With r2SCAN with HSE06 band edges, we obtain for GaN (000-1) contacted by VIr3 (remark: this method failed its lab check) a Schottky barrier height for electrons of 1.53 eV and a Schottky barrier height for holes of 1.62 eV.